DFT results

PBEsol on HSE06 geometries gives the tantalum–lutetium complex (Ta_Hf–Lu_Hf) in monoclinic HfO₂ in #14 (charge +1, spin 1/2, about C1 symmetry, nucleus: Ta with 7 O at 1.91 to 2.21 Å, part of the defect, 3.71 Å from the atom with the most spin) (remark: transition-metal guests' couplings missed their lab check; the PAW potential made test molecules' isotropic parts too large; the isotropic part lacks core polarization) an isotropic ¹⁸¹Ta hyperfine coupling a of -5.30 MHz. DD-PBE0 on HSE06 geometries predicts that Ta on Si's site in zinc-blende SiGe in F-43m (an ordered alloy, charge 0, spin 1/2, about D2d symmetry, nucleus: Ta with 4 Ge at 2.53 Å, part of the defect and with the most spin) (remark: transition-metal guests' couplings missed their lab check; much of the isotropic part may be the PAW potential's error; the PAW potential made test molecules' isotropic parts too large; the orbital term is left out, and may be large; the isotropic part lacks core polarization) has an isotropic ¹⁸¹Ta hyperfine coupling a of -134 MHz.